DFT-LDA predicts that ThCr2Si2-type SrCo2Si2 (space group I4/mmm, #139) has a DOS near E_F (about ±0.2 eV) of 0.483 states/eV per atom.

AM05 predicts that tetragonal Ba2SbBr (space group P4/mmm, #123) (at the lattice parameters of Sr2SbBr) has a DOS near E_F (about ±0.2 eV) of 0.093 states/eV per atom.

r2SCAN meta-GGA predicts that tetragonal ZrAlGa2 (space group P4/mmm, #123) (at the lattice parameters of ZrZnGa2) has a DOS near E_F (about ±0.2 eV) of 0.414 states/eV per atom and a mean carrier speed at the Fermi energy of 7.623 10⁵ m/s.

LAK gives CaNi3Al2 (space group P6/mmm) (at 2 GPa) (remark: doubtful) a DOS near E_F (about ±0.2 eV) of 0.382 states/eV per atom.

r2SCAN+D3(BJ) predicts that hexagonal CuIn (space group P63/mmc, #194) (-3% strain applied along the [1-100] axis) has a DOS near E_F (about ±0.2 eV) of 0.405 states/eV per atom, a mean carrier speed at the Fermi energy of 10.73 10⁵ m/s, a strain energy E_s of 2.539 meV per atom and an applied uniaxial stress (σ > 0 for tension) of -0.984 GPa.

SCAN+rVV10 predicts that trigonal TiSnPtSe6 (space group P3m1, #156) (+1.2% equibiaxial strain in (0001)) has a DOS near E_F (about ±0.2 eV) of 0.153 states/eV per atom, a strain energy E_s of 3.143 meV per atom and a ⟨σ_∥⟩ (tension positive) of 1.735 GPa.

optB86b-vdW predicts that rhombohedral Sn2AsTe (space group R-3m, #166) has a DOS near E_F (about ±0.2 eV) of 0.562 states/eV per atom.

MS2 gives tetragonal BaAl2AgGe (space group I4mm, #107) a DOS near E_F (about ±0.2 eV) of 0.255 states/eV per atom.

r2SCAN meta-GGA predicts that tetragonal HfRu2Sb2 (space group I4/mmm, #139) has a DOS near E_F (about ±0.2 eV) of 0.442 states/eV per atom.

BLYP gives monoclinic Ga4Cd (space group C2/m, #12) (remark: doubtful: it relaxed to a cell whose proportions differ from the given one's by over 8%) a DOS near E_F (about ±0.2 eV) of 0.407 states/eV per atom.

GGA-PBEsol predicts that orthorhombic TiRhPt (space group Imm2, #44) has a DOS near E_F (about ±0.2 eV) of 1.092 states/eV per atom, a mean carrier speed at the Fermi energy of 2.610 10⁵ m/s, a direction-averaged Drude plasma frequency of 4.599 eV and a ρ_0λ averaged over transport directions of 9.334 10⁻¹⁶ Ω m².

r2SCAN+D3(BJ) gives Cu2Te (space group C2/m) a DOS near E_F (about ±0.2 eV) of 0.225 states/eV per atom.

HSE06 hybrid DFT gives trigonal HfZr2MoN4 (space group P3m1, #156) a DOS near E_F (about ±0.2 eV) of 0.342 states/eV per atom.

HISS gives hexagonal ZnAg6Al (space group P-6m2, #187) a DOS near E_F (about ±0.2 eV) of 0.251 states/eV per atom.

optB86b-vdW predicts that Ta2Pt3 (space group I4/mmm) has a DOS near E_F (about ±0.2 eV) of 0.575 states/eV per atom.

OFR2 gives rhombohedral CuAl4Si (space group R-3m, #166) (at the lattice parameters of PtAl4Si) a DOS near E_F (about ±0.2 eV) of 0.307 states/eV per atom.

HSE06 hybrid DFT gives tetragonal BaRhCoP2 (space group I-4m2, #119) (at the lattice parameters of BaRhCoAs2) a DOS near E_F (about ±0.2 eV) of 0.375 states/eV per atom, a spin polarisation in the vicinity of the Fermi level of 37.76 % and a maximum site-projected spin moment of 1.398 Bohr magnetons.

GGA-PBEsol gives tetragonal WNi3Ga2 (space group P4/mmm, #123) a DOS near E_F (about ±0.2 eV) of 0.623 states/eV per atom, a Hill shear modulus of 73.84 GPa, a polycrystalline Young's modulus (Hill) of 198.1 GPa, an elastic tensor component C11 of 297.2 GPa, an elastic tensor component C12 of 156.8 GPa and an elastic tensor component C13 of 187.2 GPa.

GGA-PBEsol gives orthorhombic V2PdSi2 (space group Immm, #71) a DOS near E_F (about ±0.2 eV) of 0.694 states/eV per atom, a Hill shear modulus of 76.20 GPa, a polycrystalline Young's modulus (Hill) of 202.1 GPa, a polycrystalline Poisson's ratio ν (Hill average) of 0.326, a polycrystalline P-wave velocity of 6.724 km s⁻¹ and a polycrystalline shear wave velocity of 3.417 km s⁻¹.

HSEsol gives RhPt3 (space group Pm-3m) a DOS near E_F (about ±0.2 eV) of 1.386 states/eV per atom and a mean carrier speed at the Fermi energy of 3.820 10⁵ m/s.

r2SCAN-L predicts that orthorhombic PtPd2 (space group Cmcm, #63) has a DOS near E_F (about ±0.2 eV) of 2.016 states/eV per atom.

TM predicts that trigonal BaY2S3 (space group P-3m1, #164) has a DOS near E_F (about ±0.2 eV) of 0.381 states/eV per atom.

HISS predicts that tetragonal CuPO2 (space group I-42d, #122) (at the lattice parameters of CuBO2) has a DOS near E_F (about ±0.2 eV) of 0.275 states/eV per atom.

WC gives Al3InSe4 (space group Pm-3m) (-0.8% uniaxial strain along [110]) (remark: doubtful) a DOS near E_F (about ±0.2 eV) of 0.492 states/eV per atom.